compound  symmetry  system  method  theoretical direct band gap [eV]
C$_{6}$F$_{4}$I$_{2}$  #14  at 2 GPa  HSE12  4.408